1. dissociation of adsorbed BF into adsorbed B and F on Mo(110): RPBE//rev-vdW-DF2 barrier height from the adsorbed reactant to the transition state 1.54 eV
2. CH3NHCH2* → CH3NHCH* + H* on Ru(10-11): r2SCAN+rVV10//rev-vdW-DF2 (remark: the same calculation in rev-vdW-DF2 missed its lab check) barrier height from the adsorbed reactant to the transition state 0.36 eV
3. the reaction Ta(NH)Br3* → Ta(NH)Br2* + Br* on N-terminated ε-TaN(10-11): optB88-vdW//rev-vdW-DF2 (remark: the same calculation in rev-vdW-DF2 missed its lab check) barrier height from the adsorbed reactant to the transition state 0.08 eV
4. SiH transfer from adsorbed cyclo[CH(SiH)CHCHCHCH] to the Si-terminated IrSi(011) surface (indexed with b < a < c) to leave adsorbed Cp: r2SCAN+rVV10//rev-vdW-DF2 (remark: the same calculation in rev-vdW-DF2 missed its lab check; the saddle has no imaginary mode on a rigid slab) barrier height from the adsorbed reactant to the transition state 0.45 eV
5. surface decomposition of AlHCl2* to AlCl2* + H* on the Al termination of θ-CuAl2(001): optB88-vdW//rev-vdW-DF2 (remark: the same calculation in rev-vdW-DF2 missed its lab check) barrier height from the adsorbed reactant to the transition state 0.39 eV, transition-state energy relative to the gas-phase reactant -1.37 eV
6. AlH2(N(CH3)3)* → AlH(N(CH3)3)* + H* on Al-terminated Al3Ti(110): optB88-vdW//rev-vdW-DF2 (remark: the same calculation in rev-vdW-DF2 missed its lab check) barrier height from the adsorbed reactant to the transition state 0.46 eV
7. SiHCl3* → SiHCl2* + Cl* on the Si-terminated (10-11) surface of hexagonal MoSi2: rev-vdW-DF2 (remark: this method missed its lab check; the saddle is mainly another motion than the bond's breaking; further bonds break past the saddle) barrier height from the adsorbed reactant to the transition state 0.35 eV, transition-state energy relative to the gas-phase reactant -0.06 eV
8. NiO(a) → Ni(a) + O(a) dissociation step on the Ni(111) facet: RPBE//rev-vdW-DF2 (remark: the saddle has no imaginary mode on a rigid slab) barrier height from the adsorbed reactant to the transition state 0.07 eV